Calculated properties

formula, symmetry, theory, largest local spin magnetic moment μ_spin [μB]
Ba4SrV5O14, "P-3m1, no. 164", PBE+U, 2.430